- 1T-palladium disulfide in P-3m1: LDA heat of formation -0.41 eV per atom [expt.: PdS2 (Pbca): formation enthalpy -19.4 kcal/mol (298 K)]
- BaIn2O4 in R-3m: rev-vdW-DF2 heat of formation -1.98 eV per atom
- Mn2Cl2BrI in R3m: r²SCAN+rVV10 heat of formation -1.42 eV per atom
- MgRh6Pt in C2/m: PET-OMat-S (machine-learned potential) heat of formation -0.12 eV per atom